First-principles data

At the DFT (r2SCAN) level, MnV4Se8 (F-43m) shows an elastic shear modulus of 31.3 GPa, a Young's modulus of 80.2 GPa, a Poisson's ratio of 0.28, a ρ_calc of 5.36 g/cm3, a bulk modulus of 61.3 GPa and an elastic anisotropy (universal index) of 0.20.

According to DFT (r2SCAN), the Zr-Zn-Ga compound Zr₃Zn₄Ga₂ (C2/m) has an elastic shear modulus of 85.4 GPa, a Young's modulus of 207 GPa, a Poisson's ratio of 0.21, a ρ_calc of 7.30 g/cm3, a bulk modulus of 119 GPa and an elastic anisotropy (universal index) of 0.27.

At the r²SCAN+rVV10 level, yttrium scandium telluride (Y₂ScTe₄) (C2/m) shows an elastic shear modulus of 25.4 GPa, a Young's modulus of 63.9 GPa, a Poisson's ratio of 0.26, a ρ_calc of 5.50 g/cm3, a bulk modulus of 43.8 GPa and an elastic anisotropy (universal index) of 0.63.

At the DFT (r2SCAN) level, the Ca-Ni-Ga compound CaNi₂Ga (R3̄m) shows an elastic shear modulus of 51.3 GPa, a Young's modulus of 132 GPa, a Poisson's ratio of 0.29, a ρ_calc of 6.14 g/cm3, a bulk modulus of 102 GPa and an elastic anisotropy (universal index) of 0.14.